Computed values

[transition-state theory on optB88-vdW//r2SCAN+rVV10] amorphous HfO2 surface bearing 6.7 OH groups per nm², tricarbonyl(1,3-cyclohexadiene)ruthenium adsorbed, simulation cell cross-section 1.19 nm² (remark: not checked against measurements; one patch of a glass that a learned potential made): Arrhenius activation energy of molecular desorption at 250 °C = 1.03 eV, base-10 logarithm of the rate constant for desorption of the intact molecule in s⁻¹ at 150 °C = 5.6, base-10 logarithm of the rate constant for desorption of the intact molecule in s⁻¹ at 250 °C = 8.0, base-10 logarithm of the rate constant for desorption of the intact molecule in s⁻¹ at 350 °C = 9.5, base-10 logarithm of the rate constant for desorption of the intact molecule in s⁻¹ at 450 °C = 10.7